HSE06 run on wurtzite CdSe (P63mc), +0.75% biaxial strain in the (0001) plane finished: calculated band-gap energy = 1.63 eV; vs observed: unstrained CdSe (α, P63mc): band gap 1.74 eV (298 K)